- hcp Ge in P63/mmc, (0001) surface, 10.0 Å film: GGA-PBEsol mean NN distance 2.843 Å, extent of the slab's atomic coordinates along the surface normal 7.367 Å, shortest interatomic distance 2.843 Å
- sodium ytterbium sulfide NaYbS2 in R-3m, rhombohedral, (11-20) face, 5.9 Å film: GGA-PBE mean NN distance 2.657 Å, extent of the slab's atomic coordinates along the surface normal 3.981 Å, shortest interatomic distance 2.557 Å
- intermetallic AgCuAu2Sn2 in Immm, orthorhombic, (1 0 0) face, 6.0 Å film: GGA-PBE mean NN distance 2.729 Å, extent of the slab's atomic coordinates along the surface normal 3.917 Å, shortest interatomic distance 2.649 Å
- yttrium indium nitride YIn2N3 in Immm, orthorhombic, (0 1 0) face, 9.7 Å film: GGA-PBE mean NN distance 2.334 Å, extent of the slab's atomic coordinates along the surface normal 7.243 Å, shortest interatomic distance 2.306 Å